Calculations on Mn substituting for Ni at the coincidence interface of Si-terminated NiSi2(111) with O-terminated α-quartz SiO2(0001) (substituting for Ni 1.3 Å from the interface plane, one solute atom per 0.88 nm², matched at 7:4 surface cells, rotated by 19.1°, SiO2 strained by 2.4% and 2.4%) with r2SCAN meta-GGA (remark: not checked against measurements; an idealized interface, with no sites tried inside the SiO2; the partner has distorted) yield a segregation energy from a substitutional site in bulk NiSi2 (negative if bound) of 0.62 eV.

Calculations on Y on Al's site next to a vacancy of O in alpha-Al2O3 in R-3c (charge -1, spin 1/2, about C1 symmetry, nucleus: Al with 5 O at 1.87 to 2.05 Å, 3.03 Å from the atom with the most spin) with PBEsol on HSE06 geometries yield a quadrupole coupling eQVzz/h of ²⁷Al of -4.79 MHz and a net spin on the atom (in its Voronoi cell) of 0.001 electrons.